First-principles data

At the r²SCAN level, a (11-20)-oriented surface of TiCrC2 [R-3m] (8.8 Å film) shows an average nearest-neighbor distance of 1.987 Å, a geometric slab thickness excluding atomic radii of 7.530 Å and a minimum distance between any two atoms of 1.862 Å. According to GGA-PBE, the (100) surface of TaNbTe8 [P422] (6.6 Å film) has a vacuum work function of 4.71 eV. According to GGA-PBE, a (101)-oriented surface of CoSn2 [I4/mcm] (10.2 Å film) has a vacuum work function of 4.32 eV. At the GGA-PBEsol level, SrCa5Nb2O8 [I4/mmm] shows a ΔE_mix vs. Pm-3m Ca3NbO4 and Pm-3m Sr3NbO4 of 11.14 meV/atom. At the GGA-PBEsol level, neutral H_i in Rb2BrI [P4/mmm] (32-atom cell, from the pure elements) shows a formation energy E_f of 2.11 eV. At the LDA level, Ba2Ti6O13 [C2/m] (remark: doubtful) shows a mean density of states in a window of roughly ±0.4 eV centred on EF of 0.275 states/eV per atom. According to HSE06@PBE, a (11-20)-oriented surface of GaBAsSb [R3m] (7.7 Å film) has a calculated smallest direct gap of 1.596 eV. According to GGA-PBEsol, Ga substituting for Si in Mg2SnSiN4 [I-4] (1 in 4) has an a-axis lattice constant of 4.711 Å, a length of lattice vector c of 8.963 Å, an average distance from the impurity site to the 4 nearest atoms of 1.934 Å and a relative change in volume per atom of 1.895 %.